{"compound": "Heusler Fe2TiSn", "space_group": "Fm-3m", "method": "r²SCAN", "magnetization M [μB/atom]": 0.00}